First-principles data

crystal & symmetry & case & functional & remark & result \\
\hline
MgNi4Cd2Sn & P4/mmm & - & DFT (PBEsol) & - & density 8.77 g/cm³; energy above competing phases 56 meV/atom; states at Fermi level 0.54 per eV per atom \\
Fe2Pd & Immm & - & DFT (r2SCAN) & - & size of the spin polarisation at Fermi level 65 %; lead of parallel spins over the best other order 10 meV per magnetic atom \\
Hf₃NiGe₃ & C2/m & - & phonons alone in r2SCAN, at 300 K & - & mean free path of electrons at 300 K in r2SCAN 4.4 nm \\
Re₃CoOs & Cmcm & - & DFT (r2SCAN) & - & largest atomic moment 1.48 μB; magnetisation 0.00 T; size of the spin polarisation at Fermi level 0.00 %; lead of parallel spins over the best other order -117 meV per magnetic atom \\
CaFe₂Co₂ (116) & I4/mmm & - & DFT (r2SCAN) & perhaps lowered by a distortion & surface energy 1.5 J/m² \\
Sc₄Ga₂O₉ & Cmc2₁ & - & hybrid DFT (HSE06) & - & formation energy -3.1 eV per atom \\
Cs₄CdIn₂Si₂₀ & P4₂/mmc & - & hybrid DFT (HSE06) & - & formation energy 0.0 eV per atom \\
Ta₂CN (10-12) & P6₃/mmc & - & DFT (r2SCAN) & - & surface energy 2.6 J/m² \\
ZnBeS₂ (010) & Pmm2 & - & DFT (r2SCAN) & - & surface energy 0.6 J/m² \\
MnFe₂Rh₃ & P-3m1 & - & DFT (r2SCAN) & - & formation energy -0.3 eV per atom \\
Be2GeO4 & Pnma & (010) surface & DFT (r2SCAN) & - & surface energy 1.0 J/m² \\
ZrSnGe₂Se₆ & P312 & start: r²SCAN, carriers: holes & G₀W₀@r2SCAN, with spin-orbit coupling where it matters, averaged at 300 K, over all directions & - & mean hole mass by G0W0 0.53 mₑ \\
TiAuTl & F-43m & - & DFT (r2SCAN) & - & volume 21 Å³ per atom \\
CuNi₆O₁₂ & I4₁/amd & - & DFT (r2SCAN) & - & largest atomic moment 0.61 μB; magnetisation 0.06 T; size of the spin polarisation at Fermi level 100 % \\
Sr₄Sb₂Se & Cc & - & r2SCAN+rVV10 & - & volume 34 Å³ per atom \\
Na2PdH2 & I4/mmm & - & r2SCAN+rVV10 & - & formation energy -0.3 eV per atom \\